Simulation summary

## low-density amorphous InGaZnO4 (4.75 g/cm³), In atom (neighbours O at 2.07, 2.08, 2.09 and 2.15 Å; nearest metal Ga at 3.12 Å; 2.27 Å from the defect) at an O vacancy (charge +1; the missing O was bonded to 3 In; nearest metals In at 2.0 Å, In at 2.3 Å, In at 2.4 Å, Ga at 3.3 Å and Ga at 3.7 Å)
HSE06 on r²SCAN geometries results
remark: not checked against measurements; a learned potential made the glass; this method's Ga and In couplings were 30 to 70% too small in two measured radicals; the isotropic part lacks core polarization; this form is never the stable one in HSE06
isotropic ¹¹⁵In hyperfine coupling: 565 MHz
principal ¹¹⁵In hyperfine value (smallest in size): 534 MHz
principal ¹¹⁵In hyperfine value (middle in size): 540 MHz
principal ¹¹⁵In hyperfine value (largest in size): 620 MHz